Relaxed structures from a DFT study of interstitial Na at the threading screw (c-type) dislocation in AlN (P63mc)

They can include metastable forms and reference structures, such as a clean host or a free molecule. Learned potentials proposed many of the starting structures, and made any amorphous part.

The defect in the dipole's cell (Al336N336Na, net moment 1 μB), relaxed in r2SCAN:
673
Lattice="17.0646 -18.8737 2.4891 20.2065 18.8737 -2.4891 0 0 9.9566" pbc="T T T"
N 26.64 11.7 -1.443
N 17.379 11.666 -1.326
N 23.548 11.704 -1.254
N 15.849 14.319 -1.314
N 20.457 11.695 -1.214
N 18.91 14.404 -1.108
N 22.004 14.407 -1.064
Al 14.236 9.868 -0.998
Al 26.668 9.898 -0.905
Al 15.806 7.212 -0.812
Al 25.113 7.209 -0.783
Al 17.355 9.878 -0.759
Al 15.803 12.532 -0.811
N 20.454 17.11 -0.815
Al 20.452 9.891 -0.66
Al 23.556 9.899 -0.71
Al 25.114 12.587 -0.696
Al 18.904 7.188 -0.645
Al 22.008 7.199 -0.633
Al 18.898 12.585 -0.626
Al 22.004 12.59 -0.587
Al 17.354 4.5 -0.547
Al 20.462 4.497 -0.463
Al 23.582 4.515 -0.536
Al 17.339 15.274 -0.523
Al 20.45 15.28 -0.404
Al 18.915 1.81 -0.214
Al 22.046 1.813 -0.197
N 31.381 1.95 -0.142
N 4.918 4.499 -0.11
Al 20.433 -0.882 0.116
Al 1.809 0.884 0.07
Al 4.901 0.881 0.08
Al 35.983 0.885 0.104
N 7.983 4.603 0.102
N 32.86 4.566 0.145
Al 14.124 -0.915 0.204
Al 23.538 -0.876 0.19
Al 7.942 0.922 0.247
Al 32.83 0.942 0.207
N 9.34 2.067 0.175
N 28.049 -2.134 0.394
N 9.599 7.187 0.422
Al 15.771 -3.57 0.502
Al 6.454 3.587 0.481
Al 25.04 -3.687 0.638
N 11.163 4.49 0.599
N 29.678 4.459 0.589
N 11.153 9.862 0.58
N 29.801 -4.546 0.738
Al 26.561 -1.248 0.663
Al 11.069 1.497 0.677
Al 12.668 -3.516 0.82
Al 31.34 3.559 0.799
Al 7.977 6.333 0.822
N 12.712 7.187 0.779
N 28.183 7.198 0.815
Al 9.449 3.762 0.889
N 14.262 9.876 0.903
Al 26.593 -6.388 0.96
N 7.976 -4.472 1.038
Al 29.739 -1.452 0.955
N 12.88 1.955 1.045
N 26.631 9.885 0.993
Al 28.108 -3.843 1.08
N 31.516 -1.962 1.132
N 26.633 4.443 1.073
N 14.286 4.545 1.108
N 15.821 7.199 1.089
N 25.081 7.185 1.111
N 17.364 9.891 1.141
N 15.811 12.58 1.086
Al 11.133 -6.267 1.161
N 9.565 -1.727 1.208
Al 11.12 6.288 1.184
Al 29.772 6.272 1.196
N 20.45 9.894 1.24
N 23.539 9.899 1.189
N 25.087 12.601 1.206
Al 9.576 -8.965 1.283
Al 29.751 -6.339 1.324
N 4.898 -4.467 1.328
N 18.905 7.178 1.255
N 21.997 7.181 1.27
Al 12.676 8.978 1.344
N 18.904 12.605 1.273
N 21.994 12.605 1.312
N 17.351 4.468 1.353
N 20.448 4.468 1.439
N 23.548 4.462 1.37
Al 28.222 8.986 1.423
N 17.349 15.309 1.371
Al 8.014 -6.287 1.528
Al 9.563 -3.607 1.496
N 6.429 -1.769 1.515
Al 14.232 11.663 1.503
N 20.447 15.305 1.494
N 34.415 -1.746 1.607
N 15.773 1.746 1.591
N 25.061 1.699 1.595
Al 28.165 3.498 1.59
Al 12.708 3.673 1.568
Al 14.241 6.334 1.589
Al 26.668 6.283 1.571
Al 15.793 8.994 1.635
Al 26.65 11.658 1.639
Al 31.342 -3.693 1.671
N 3.35 -1.767 1.653
N 18.883 1.765 1.685
N 21.983 1.759 1.699
Al 25.106 8.984 1.685
N 27.97 1.623 1.847
Al 17.34 6.291 1.821
Al 23.561 6.288 1.839
Al 18.897 8.985 1.801
Al 22.003 8.989 1.821
Al 17.344 11.681 1.755
Al 23.553 11.687 1.823
Al 15.776 14.37 1.754
Al 6.465 -3.604 1.9
Al 15.777 3.603 1.925
Al 25.106 3.566 1.938
Al 20.45 6.291 1.91
Al 20.446 11.687 1.863
N 17.306 -0.929 2.007
N 20.425 -0.929 2.015
N 1.805 0.925 1.971
N 4.905 0.93 1.985
N 35.965 0.934 2
Al 18.883 14.385 1.968
Al 21.998 14.381 2.013
Al 3.354 -3.596 2.06
N 14.099 -0.973 2.125
N 23.532 -0.96 2.091
N 7.95 0.94 2.112
N 32.781 0.986 2.132
Al 18.888 3.599 2.085
Al 21.999 3.598 2.093
Al 7.883 -0.887 2.216
Al 32.809 -0.917 2.231
Al 10.671 -0.717 2.199
Al 14.139 0.946 2.197
N 18.875 -14.375 2.315
N 18.871 -3.61 2.284
N 21.978 -3.626 2.333
Al 4.892 -0.911 2.324
Al 20.437 17.071 2.257
N 15.761 -14.358 2.386
N 15.755 -3.61 2.396
N 26.578 -1.07 2.444
Al 1.798 -0.907 2.358
Al 35.96 -0.903 2.353
Al 29.224 0.423 2.45
Al 17.316 0.911 2.35
Al 20.424 0.907 2.392
Al 23.506 0.893 2.396
N 10.981 0.999 2.439
N 6.474 3.616 2.387
N 17.324 -11.679 2.497
N 20.429 -11.686 2.485
N 18.877 -8.989 2.524
N 17.322 -6.292 2.499
N 20.426 -6.302 2.467
N 25.069 -3.684 2.533
Al 26.449 0.798 2.458
N 23.522 -11.664 2.618
N 15.776 -8.984 2.619
N 21.976 -8.997 2.576
N 23.53 -6.337 2.589
N 14.218 -11.645 2.655
N 14.213 -6.324 2.684
N 12.639 -3.671 2.725
Al 15.742 -1.763 2.738
Al 18.864 -1.782 2.69
Al 21.961 -1.795 2.736
Al 3.356 1.78 2.662
Al 34.412 1.787 2.738
N 9.553 3.69 2.747
N 31.3 3.707 2.711
N 8.023 6.315 2.722
Al 17.321 -15.291 2.848
Al 20.422 -15.3 2.845
N 25.092 -9.027 2.77
Al 6.437 1.78 2.771
N 11.084 -11.657 2.948
N 12.649 -8.97 2.859
N 26.63 -6.381 2.856
Al 20.414 -4.488 2.95
N 28.159 -3.807 2.943
N 29.693 -1.281 2.895
N 9.599 8.968 2.916
Al 14.22 -15.277 2.985
Al 18.875 -12.6 3.023
Al 17.324 -4.475 2.981
Al 24.995 -1.872 2.97
Al 9.494 1.845 3.046
Al 4.907 4.476 2.966
Al 15.779 -12.584 3.104
Al 21.967 -12.6 3.085
Al 17.333 -9.895 3.137
Al 20.419 -9.9 3.118
Al 18.875 -7.188 3.085
Al 21.957 -7.204 3.135
N 11.084 -6.287 3.062
Al 23.493 -4.532 3.078
N 11.16 6.268 3.084
N 29.753 6.369 3.085
Al 23.504 -9.896 3.249
N 9.532 -8.974 3.18
Al 15.791 -7.193 3.19
N 29.779 -6.329 3.224
Al 14.243 -4.526 3.175
Al 7.976 4.511 3.235
Al 32.907 4.561 3.183
N 12.709 8.961 3.244
Al 12.686 -12.549 3.329
Al 14.237 -9.868 3.301
Al 25.051 -7.242 3.334
Al 12.727 -1.95 3.317
Al 31.384 1.963 3.275
N 28.191 9.013 3.324
N 7.952 -6.32 3.428
Al 26.568 -4.6 3.398
N 9.42 -3.716 3.366
Al 28.129 -2.017 3.387
N 14.261 11.666 3.4
Al 26.629 -9.902 3.507
Al 12.68 -7.183 3.46
N 12.673 3.518 3.464
N 28.115 3.814 3.464
N 14.252 6.266 3.483
N 26.598 6.361 3.466
Al 9.564 7.175 3.494
N 15.81 8.971 3.533
N 26.632 11.684 3.539
Al 11.124 -9.875 3.584
Al 28.182 -7.223 3.639
N 31.314 -3.596 3.566
Al 29.793 4.593 3.637
N 25.075 9.011 3.584
N 15.819 14.389 3.641
Al 11.099 -4.5 3.654
Al 11.075 4.487 3.696
N 17.351 6.266 3.719
N 23.534 6.278 3.742
N 18.905 8.976 3.7
N 21.995 8.987 3.722
Al 11.121 9.866 3.661
N 17.362 11.681 3.652
N 23.544 11.708 3.723
Al 9.565 -7.196 3.811
Al 29.722 -4.553 3.841
N 6.423 -3.572 3.808
N 10.961 -1.372 3.796
N 15.789 3.561 3.815
N 25.059 3.551 3.839
N 20.445 6.273 3.809
N 20.452 11.694 3.764
N 29.714 1.294 3.872
Al 12.665 7.179 3.868
Al 28.217 7.22 3.885
N 18.904 14.4 3.87
N 22.005 14.408 3.914
N 3.335 -3.57 3.959
N 18.887 3.571 3.982
N 21.978 3.569 3.992
Al 14.228 9.873 3.981
N 7.902 -0.868 4.062
N 32.777 -0.858 4.139
N 14.126 0.866 4.111
Al 27.999 2.044 4.099
Al 26.577 4.622 4.144
Al 26.658 9.89 4.073
Al 15.785 12.575 4.149
Al 7.963 -4.588 4.153
Al 9.285 -2.053 4.199
Al 31.095 -1.773 4.248
N 4.878 -0.877 4.222
N 35.948 -0.873 4.247
N 17.307 0.877 4.242
Al 14.2 4.482 4.161
Al 15.779 7.186 4.165
Al 25.086 7.236 4.195
Al 17.339 9.882 4.216
N 20.465 17.107 4.158
N 1.79 -0.878 4.257
N 26.535 0.833 4.329
N 20.415 0.875 4.288
N 23.492 0.859 4.293
Al 12.453 1.759 4.265
Al 18.887 7.189 4.33
Al 21.995 7.198 4.344
Al 20.445 9.891 4.317
Al 23.548 9.907 4.267
Al 25.113 12.59 4.282
Al 4.896 -4.499 4.407
Al 17.316 4.493 4.428
Al 23.538 4.504 4.444
Al 18.893 12.583 4.351
Al 22.001 12.591 4.391
Al 20.433 4.5 4.515
Al 17.339 15.272 4.455
N 15.805 -1.817 4.633
N 18.887 -1.812 4.588
N 21.984 -1.823 4.637
Al 34.347 -1.796 4.64
N 3.387 1.807 4.561
Al 15.706 1.803 4.609
N 34.484 1.846 4.63
Al 20.451 15.278 4.572
N 17.319 -15.257 4.748
N 20.429 -15.265 4.745
Al 3.342 -1.807 4.737
Al 6.428 -1.808 4.652
N 6.524 1.804 4.671
Al 25.036 1.809 4.734
N 20.433 -4.507 4.85
N 25.067 -1.861 4.842
Al 18.855 1.809 4.755
Al 21.959 1.81 4.778
N 14.206 -15.238 4.882
N 18.879 -12.579 4.922
N 17.331 -4.501 4.879
N 9.711 1.847 4.904
N 4.944 4.491 4.868
N 15.769 -12.561 5.004
N 21.985 -12.58 4.986
N 17.331 -9.89 5.036
N 20.431 -9.893 5.018
N 18.881 -7.196 4.984
N 21.982 -7.208 5.034
N 23.536 -4.535 4.976
Al 1.826 0.884 5.048
N 23.535 -9.894 5.148
N 15.792 -7.212 5.088
N 14.269 -4.598 5.07
Al 17.343 -0.878 5.08
Al 20.427 -0.884 5.094
Al 4.938 0.878 5.069
Al 36.01 0.89 5.069
N 31.646 2.183 5.128
N 8.063 4.503 5.125
N 32.965 4.687 5.074
Al 17.32 -17.087 5.154
N 12.666 -12.504 5.216
N 14.219 -9.852 5.198
N 25.091 -7.235 5.231
N 12.911 -2.062 5.15
N 28.186 -1.918 5.224
Al 14.305 -0.918 5.23
Al 23.512 -0.887 5.182
Al 8.133 0.917 5.175
Al 32.976 0.955 5.219
N 26.638 -4.571 5.285
Al 26.656 -0.942 5.34
Al 18.877 -14.397 5.394
N 12.654 -7.177 5.36
Al 18.883 -3.578 5.364
Al 21.974 -3.593 5.411
N 9.612 7.178 5.391
Al 15.78 -14.384 5.466
N 11.101 -9.842 5.479
N 28.223 -7.223 5.538
Al 20.427 -6.287 5.547
Al 15.792 -3.586 5.463
Al 6.48 3.571 5.476
N 29.836 4.681 5.513
Al 17.337 -11.692 5.576
Al 20.425 -11.698 5.564
Al 18.883 -8.989 5.602
Al 17.341 -6.281 5.574
N 11.088 -4.484 5.553
Al 25.065 -3.627 5.622
Al 11.178 -1.495 5.649
Al 29.95 1.599 5.615
N 11.183 4.49 5.59
N 11.155 9.864 5.56
Al 14.248 -11.652 5.729
Al 23.51 -11.689 5.708
Al 15.803 -8.989 5.7
Al 21.969 -8.996 5.658
N 9.537 -7.178 5.71
Al 23.52 -6.314 5.671
N 29.779 -4.523 5.733
Al 14.272 -6.332 5.776
Al 9.584 3.516 5.811
Al 31.492 3.871 5.837
Al 8.019 6.278 5.793
N 12.707 7.178 5.765
N 28.187 7.242 5.795
Al 12.688 -8.967 5.934
Al 25.072 -9.018 5.852
Al 26.62 -6.34 5.936
Al 12.799 -3.76 5.855
N 14.26 9.871 5.878
Al 11.14 -11.635 6.012
Al 28.161 -3.599 6.003
N 9.37 -1.952 6.01
N 28.181 2.201 5.961
N 14.271 4.479 6.043
N 26.531 4.645 6.021
N 26.635 9.923 5.973
N 15.831 12.55 6.049
Al 11.129 -6.286 6.125
N 7.963 -4.539 6.057
N 15.811 7.181 6.06
N 25.054 7.254 6.096
N 17.364 9.876 6.114
N 31.294 -1.72 6.241
N 12.687 1.732 6.206
Al 11.117 6.27 6.174
Al 29.832 6.421 6.19
N 18.901 7.179 6.231
N 21.986 7.196 6.244
N 20.448 9.898 6.218
N 23.531 9.923 6.167
N 25.097 12.619 6.181
Al 9.575 -8.972 6.256
Al 29.734 -6.308 6.31
N 4.897 -4.463 6.306
Al 28.238 3.999 6.275
N 17.346 4.474 6.33
N 23.526 4.492 6.342
Al 12.677 8.971 6.322
N 18.909 12.599 6.252
N 21.998 12.612 6.29
N 20.441 4.477 6.416
Al 28.226 9.029 6.402
N 17.371 15.301 6.362
Al 8.007 -6.329 6.53
Al 9.54 -3.673 6.525
N 34.44 -1.77 6.544
N 6.475 -1.742 6.547
N 15.816 1.775 6.513
Al 12.685 3.611 6.498
Al 14.234 6.291 6.542
Al 14.238 11.659 6.469
N 20.462 15.305 6.471
Al 31.292 -3.601 6.577
N 3.365 -1.764 6.638
N 24.969 1.789 6.61
Al 26.634 6.401 6.589
Al 15.79 8.981 6.607
Al 26.672 11.703 6.618
N 18.884 1.772 6.657
N 21.953 1.776 6.68
Al 25.099 9.034 6.673
Al 17.355 11.66 6.73
Al 15.826 14.303 6.739
Al 17.339 6.293 6.798
Al 23.549 6.316 6.816
Al 18.899 8.982 6.778
Al 22.001 9 6.799
Al 20.452 11.688 6.842
Al 23.558 11.705 6.803
Al 6.47 -3.599 6.879
N 1.83 0.925 6.948
Al 15.781 3.608 6.902
Al 25.108 3.657 6.927
Al 20.447 6.297 6.888
Al 18.904 14.378 6.948
Al 3.358 -3.595 7.041
N 17.343 -0.926 6.986
N 20.437 -0.924 6.996
N 4.948 0.931 6.964
N 36.005 0.934 6.973
Al 22.012 14.386 6.991
N 17.346 -17.056 7.051
N 14.299 -0.937 7.097
N 23.534 -0.928 7.084
N 32.966 0.949 7.086
N 8.156 0.978 7.095
Al 18.889 3.604 7.059
Al 21.995 3.614 7.073
Al 8.106 -0.945 7.16
Al 32.962 -0.882 7.22
Al 30.102 -0.738 7.173
Al 11.576 0.715 7.186
Al 14.362 0.889 7.207
Al 20.47 17.07 7.24
N 18.892 -14.375 7.294
N 18.884 -3.609 7.264
N 21.987 -3.62 7.312
N 26.633 -1.015 7.296
Al 1.813 -0.908 7.337
Al 4.928 -0.909 7.306
Al 35.984 -0.905 7.323
Al 17.347 0.914 7.326
N 15.79 -14.348 7.366
N 20.435 -6.303 7.447
N 15.778 -3.611 7.369
N 11.265 -1.001 7.417
Al 26.284 0.763 7.354
Al 20.422 0.913 7.374
Al 23.466 0.926 7.396
N 29.964 1.049 7.377
N 6.496 3.612 7.371
N 17.34 -11.674 7.475
N 20.443 -11.69 7.465
N 18.887 -8.989 7.503
N 17.334 -6.292 7.474
N 25.081 -3.665 7.519
N 23.549 -11.693 7.603
N 14.255 -11.602 7.626
N 15.792 -8.969 7.598
N 21.988 -9.004 7.556
N 23.539 -6.331 7.569
Al 3.381 1.779 7.636
N 25.101 -9.026 7.748
N 14.234 -6.304 7.676
N 12.696 -3.686 7.714
Al 18.885 -1.781 7.673
Al 21.972 -1.791 7.717
Al 6.508 1.763 7.706
N 9.613 3.672 7.716
N 31.358 3.76 7.684
N 8.037 6.324 7.684
Al 17.34 -15.29 7.828
Al 20.439 -15.301 7.823
N 12.666 -8.941 7.834
N 26.648 -6.365 7.828
Al 15.81 -1.778 7.76
Al 34.484 1.797 7.752
Al 28.345 2.035 7.801
N 11.129 -11.584 7.916
Al 20.424 -4.488 7.928
N 28.196 -3.696 7.903
Al 25.055 -1.842 7.866
Al 4.919 4.469 7.948
N 9.598 8.967 7.895
Al 14.247 -15.255 7.951
Al 18.886 -12.6 8.001
N 11.09 -6.258 8.026
Al 17.338 -4.479 7.956
Al 23.505 -4.522 8.049
Al 12.756 -1.844 8.024
Al 31.502 1.912 7.989
Al 15.794 -12.573 8.079
Al 21.981 -12.608 8.067
Al 17.342 -9.89 8.116
Al 20.428 -9.903 8.097
Al 18.882 -7.189 8.063
Al 21.967 -7.206 8.112
N 11.165 6.287 8.075
N 29.779 6.375 8.088
Al 23.52 -9.91 8.225
N 9.541 -8.941 8.159
Al 15.805 -7.183 8.177
N 29.775 -6.318 8.21
Al 14.273 -4.507 8.203
N 28.257 3.821 8.168
Al 8.005 4.524 8.164
Al 32.934 4.563 8.214
N 12.714 8.97 8.221
Al 12.737 -12.47 8.309
Al 14.254 -9.839 8.28
Al 25.064 -7.234 8.304
Al 26.605 -4.572 8.326
Al 9.524 1.95 8.3
N 28.195 9.016 8.3
Al 12.69 -7.16 8.433
N 7.993 -6.255 8.425
N 9.574 -3.514 8.422
N 12.83 3.717 8.368
N 14.295 6.32 8.443
N 14.276 11.651 8.37
Al 26.633 -9.911 8.482
N 31.411 -3.693 8.461
Al 28.137 -1.966 8.493
N 26.642 6.321 8.482
Al 9.567 7.178 8.477
N 15.826 8.983 8.508
Al 11.145 -9.823 8.565
Al 28.186 -7.22 8.619
Al 29.848 4.576 8.636
N 25.089 9.004 8.569
Al 11.122 9.859 8.639
Al 11.172 -4.482 8.652
Al 11.15 4.499 8.656
N 17.368 6.272 8.7
N 23.542 6.288 8.714
N 18.916 8.972 8.679
N 22 8.989 8.7
Al 9.583 -7.165 8.803
Al 29.765 -4.526 8.787
N 6.455 -3.554 8.77
N 11.291 1.368 8.784
N 15.827 3.573 8.812
N 25.113 3.625 8.809
N 20.459 6.272 8.789
Al 12.683 7.191 8.835
N 3.354 -3.567 8.939
N 29.851 -1.28 8.851
N 26.969 1.303 8.921
Al 28.238 7.223 8.877
N 18.918 3.571 8.959
N 22.017 3.573 8.972
Al 8.045 -4.475 9.113
N 8.117 -0.863 9.073
N 32.951 -0.86 9.081
N 14.355 0.868 9.055
Al 26.74 4.516 9.119
Al 9.786 -1.756 9.223
N 1.818 -0.878 9.235
N 4.935 -0.875 9.198
N 35.996 -0.874 9.222
N 17.379 0.879 9.225
Al 12.967 2.05 9.191
Al 14.286 4.587 9.161
Al 31.525 -1.999 9.257
N 20.479 0.881 9.272
N 23.641 0.891 9.275
Al 4.926 -4.483 9.383
N 3.36 1.81 9.534
Al 6.535 -1.798 9.568
N 18.876 -1.806 9.573
N 21.999 -1.812 9.615
N 6.445 1.82 9.601
Al 25.286 1.874 9.641
N 17.331 -15.257 9.728
N 20.441 -15.265 9.722
Al 3.38 -1.803 9.708
N 15.737 -1.801 9.661
Al 34.437 -1.8 9.663
Al 15.824 1.809 9.652
N 34.429 1.825 9.651
N 20.425 -4.501 9.828
N 25.082 -1.877 9.777
Na 29.3 1.006 9.819
N 14.223 -15.236 9.859
N 18.881 -12.577 9.901
N 17.31 -4.491 9.858
N 23.516 -4.546 9.948
N 12.556 -1.845 9.88
N 15.774 -12.555 9.98
N 21.989 -12.586 9.966
N 17.325 -9.879 10.015
N 20.427 -9.894 9.996
N 18.872 -7.19 9.964
N 21.971 -7.211 10.01
Al 17.345 -17.088 10.134
N 23.53 -9.9 10.121
N 15.768 -7.181 10.073
N 14.193 -4.499 10.093
Al 17.317 -0.876 10.069
N 12.683 -12.502 10.207
N 14.218 -9.844 10.179
N 25.074 -7.254 10.202
N 26.603 -4.64 10.226
N 12.642 -7.166 10.331
Al 18.872 -3.575 10.342
Al 15.79 -14.377 10.441
Al 18.885 -14.396 10.372
Al 21.968 -3.588 10.39
Al 20.427 -11.699 10.542
N 11.105 -9.836 10.463
N 28.219 -7.23 10.522
Al 20.421 -6.284 10.524
N 11.069 -4.483 10.545
Al 17.338 -11.686 10.554
Al 18.88 -8.985 10.581
Al 21.966 -8.999 10.633
Al 17.331 -6.271 10.557
Al 23.507 -6.327 10.647
Al 23.515 -11.693 10.677
Al 14.257 -11.645 10.716
Al 15.794 -8.97 10.68
N 9.541 -7.167 10.698
Al 14.233 -6.277 10.75
Al 25.064 -9.031 10.827
Al 12.689 -8.954 10.917
Al 11.157 -11.628 11.011
N 17.323 -17.059 12.033
